SrCoSeO₆ (C2, no. 5) was studied in r²SCAN+U, where its mean Bader charge (Sr) equals 1.72 e, its mean Bader charge (Co) equals 1.69 e, its mean Bader charge (Se) equals 2.91 e and its mean Bader charge (O) equals -1.05 e.
Within r2SCAN, Sr2IrPd3Ga4 (P-4m2) is found to have a width of hyperbolic range of 0.00 eV and a mean interband ε2 from 800 to 2500 nm of 49.